Calculated properties

## transition state for gas-phase oxidative addition of PH3 to PtCl2(CO) to give PtH(PH2)Cl2(CO), on the singlet potential energy surface
ωB97X-D3(BJ) results
imag. freq. (abs. value): 1007 cm^-1
Hirshfeld fragment charge (first reactant): -0.16 e

## the transition state of the gas-phase protolysis WHCl5 + H2 → WH2Cl4 + HCl, singlet path
ωB97X-D3(BJ) results
imag. freq. (abs. value): 819 cm^-1
bond length d_W–H of the additional bond between the two reacting species: 2.09 Å
Mayer bond index of the additional W–H bond joining the two reactants: 0.14
Hirshfeld fragment charge (first reactant): -0.06 e

## saddle point for the gas-phase SnCl$_{2}$ + SiHCl$_{3}$ → Sn(SiCl$_{3}$)Cl + HCl silylation reaction, singlet path
ωB97X-D3(BJ) results
imag. freq. (abs. value): 891 cm^-1
bond length d_Sn–H of the additional bond between the two reacting species: 2.18 Å
Mayer bond index of the additional Sn–H bond joining the two reactants: 0.12
Hirshfeld fragment charge (first reactant): 0.04 e

## WO$_{2}$Cl$_{2}$ + BBr$_{3}$ → WO$_{2}$BrCl + BBr$_{2}$Cl ligand-exchange transition state in the gas phase, singlet path, step 1 of 2
ωB97X-D3(BJ) results
imag. freq. (abs. value): 137 cm^-1
Hirshfeld fragment charge (first reactant): 0.00 e

## the transition state of the gas-phase oxygen transfer Rh(EtCp) + N2O → RhO(EtCp) + N2, triplet path
ωB97X-D3(BJ) results
imag. freq. (abs. value): 614 cm^-1
bond length d_Rh–N of the additional bond between the two reacting species: 2.26 Å
Mayer bond index of the additional Rh–N bond joining the two reactants: 0.34
Hirshfeld fragment charge (first reactant): 0.34 e
fragment spin population of reactant 1: 1.02

## MoF$_{6}$ + GeH$_{4}$ → MoHF$_{5}$ + GeH$_{3}$F ligand-exchange transition state in the gas phase, singlet path
ωB97X-D3(BJ) results
imag. freq. (abs. value): 301 cm^-1
bond length d_Mo–Ge of the additional bond between the two reacting species: 3.09 Å
Mayer bond index of the additional Mo–Ge bond joining the two reactants: 0.21
Hirshfeld fragment charge (first reactant): -0.21 e

## third transition state in the aqueous cleavage of the Mo-O bond of MoO2(OH)-OMoO2OH (a cluster model of MoO3) by HO2⁻ (keeping its O-O bond), 3 further explicit waters, etchant at 1 mol/L, a path on which the metal first binds the new group; at this point: Mo-O breaks
B3LYP-D4/C-PCM results
unsigned wavenumber of the imaginary mode: 70 cm^-1

## WHF$_{5}$ + AlH$_{3}$ → WH$_{2}$F$_{4}$ + AlH$_{2}$F ligand-exchange transition state in the gas phase, singlet path, step 2 of 2
ωB97X-D3(BJ) results
imag. freq. (abs. value): 209 cm^-1
bond length d_W–Al of the additional bond between the two reacting species: 2.93 Å
Mayer bond index of the additional W–Al bond joining the two reactants: 0.14
bond length d_F–Al of the additional bond between the two reacting species: 2.40 Å
Mayer bond index of the additional F–Al bond joining the two reactants: 0.15
Hirshfeld fragment charge (first reactant): -0.12 e

## gas-phase insertion TS for CoCl$_{2}$ + SiF$_{2}$ → Co(SiClF$_{2}$)Cl, quartet path, step 2 of 2
ωB97X-D3(BJ) results
imag. freq. (abs. value): 99 cm^-1
Hirshfeld fragment charge (first reactant): 0.02 e
fragment spin population of reactant 1: 2.91

## transition state of the gas-phase ligand exchange Cu(hfac)(cod) + AlH3 → CuH(cod) + AlH2(hfac), singlet path, step 2 of 2; cod: 1,5-cyclooctadiene, hfac: hexafluoroacetylacetonate
ωB97X-D3(BJ) results
imag. freq. (abs. value): 53 cm^-1
bond length d_Cu–Al of the additional bond between the two reacting species: 2.42 Å
Mayer bond index of the additional Cu–Al bond joining the two reactants: 0.37
bond length d_Cu–H of the additional bond between the two reacting species: 2.04 Å
Mayer bond index of the additional Cu–H bond joining the two reactants: 0.18
Hirshfeld fragment charge (first reactant): 0.21 e

## first transition state in the aqueous cleavage of the Zn-O bond of Zn(OH)(H2O)2-OSn(OH)3 (a cluster model of an oxide of In, Ga, Zn or Sn, such as IGZO or ITO) by HCl, 3 further explicit waters, etchant at 1 mol/L, its parts already together, a path on which the metal first binds the new group; at this point: Zn-Cl forms
B3LYP-D4/C-PCM results
unsigned wavenumber of the imaginary mode: 79 cm^-1
bond angle between the attacking and departing groups: 90 °

## transition state of the gas-phase ligand exchange SiH(N(CH3)2)3 + Zn(C2H5)2 → SiH(CH2CH3)(N(CH3)2)2 + Zn(N(CH3)2)(C2H5), singlet path
ωB97X-D3(BJ) results
imag. freq. (abs. value): 170 cm^-1
bond length d_N–Zn of the additional bond between the two reacting species: 2.18 Å
Mayer bond index of the additional N–Zn bond joining the two reactants: 0.31
Hirshfeld fragment charge (first reactant): 0.03 e